Calculated properties

Calculations on BaMg2Si2O7 (C2/c) with r2SCAN yield a magnetic moment of 0.00 μ_B/atom.
With r2SCAN+rVV10, we obtain for the (105) surface plane of tetragonal ZrGeO4 (I41/a, #88) a surface energy per unit area of 1.70 J m-2.
Calculations on monoclinic Ba2Hf3O8 (C2/m, #12) with PBE0 yield an ε_∞ of 3.43, a lowest optical phonon frequency at Γ of 87 cm^-1 and a maximum zone-center phonon frequency with LO-TO splitting of 669 cm^-1.
Calculations on the (10-1) surface plane of monoclinic Mo6Fe11C5 (C2/m, #12) with r2SCAN yield a surface energy per unit area of 2.47 J m-2.
Calculations on rhombohedral TiNbC2 (R-3m, #166) with r2SCAN with the coupling to phonons yield a Sommerfeld coefficient γ (r2SCAN, SOC-corrected where applicable) of 4.49 mJ/(mol K²).
Calculations on tetragonal TlPb4Se5 (I4/mmm, #139) with G0W0 from r2SCAN yield a τ_e at 2 eV (G₀W₀) of 22.6 fs, a mean free path for inelastic scattering of 2 eV electrons at the G0W0 level of 11.5 nm, a mean free path for inelastic scattering of 5 eV electrons at the G0W0 level of 2.44 nm, a G0W0 quasiparticle lifetime of holes 2 eV below the Fermi level of 4.9 fs and a hot-hole inelastic mean free path λ_h at 2 eV from one-shot GW of 3.3 nm.
Calculations on orthorhombic CdAlSbSe (Pmn21, #31) with Meep, on r2SCAN+rVV10 with the gap of HSE06 yield a flat-lens zone efficiency at λ = 633 nm of 48 %.
With r2SCAN, we obtain for cubic Co3NiSi8 (Pm-3m, #221) a ΔE_f of -0.42 eV/atom.
With PBEsol with the coupling to phonons, we obtain for orthorhombic Sr2Ag5Ga5 (Pmmm, #47) a γ of 16.74 mJ/(mol K²).
With r2SCAN+U, we obtain for MgCoO2 (P4/mmm) a ΔE_f of -2.15 eV/atom.
Calculations on the (10-11) surface plane of rhombohedral CaLu2Co9 (R-3m, #166) with r2SCAN yield a surface energy per unit area of 1.69 J m-2.
With r2SCAN+U, we obtain for FeVSbO6 (P42nm) a calculated density of 5.63 g/cm3 and a formation energy ΔE_cp relative to the most competing phases of -3 meV/atom.